Calculated properties

crystal; space group; system; functional; remark; ω_max(Γ) [cm-1]
WMo2; P-3m1; -1% biaxial strain in the (0001) plane; EAM (force field); without LO-TO splitting; 262
Ga2AlAs2Sb; P3m1; +1.5% uniaxial strain along [11-20], other dimensions held; PET-OMat-S (machine-learned potential); without LO-TO splitting; 316
fluorite-type PtGa2; -; -; GGA-PBE; without LO-TO splitting; 161
GeHgSTe; P4/mmm; -; GGA-PBEsol; without LO-TO splitting; 160
rock-salt TiC; Fm-3m; +1% biaxial strain in the (111) plane; PET-OMat-S (machine-learned potential); without LO-TO splitting; 454
NiAl7; I4/mmm; +1.2% biaxial strain in the (001) plane; PET-OMAD-S (machine-learned potential); without LO-TO splitting; 355
Y2CuS4; I4/mmm; -; SevenNet-0 (machine-learned potential); without LO-TO splitting; 443
Y3InC; Pm-3m; +1.2% biaxial strain in the (110) plane; PET-OMat-S (machine-learned potential); without LO-TO splitting; 317
Sn3WO8; P2; -; CHGNet 0.3.0 (machine-learned potential); without LO-TO splitting; 487
Li2PbMgP2O8; P-3; -; GGA-PBE; without LO-TO splitting; 1024
Mg4Al6O12S; I-43m; -; SevenNet-l3i5+D3(BJ) (machine-learned potential); without LO-TO splitting; 818
Cd2STe; P3m1; -; GGA-PBEsol; without LO-TO splitting; 257